First-principles data

At the HSE06 level, an Au_Si-Se_Si pair in diamond cubic Si (Fd-3m, cubic) (charge 0, spin 1/2, about Cs symmetry, nucleus: Si with 3 Si at 2.32 to 2.33 Å and 1 Au at 2.35 Å, 2.35 Å from the atom with the most spin) (remark: sensitive to the k-mesh; the isotropic part lacks core polarization) shows a principal ²⁹Si hyperfine value (smallest in size) of 22.0 MHz, a principal ²⁹Si hyperfine value (middle in size) of 22.7 MHz and a principal ²⁹Si hyperfine value (largest in size) of 24.3 MHz.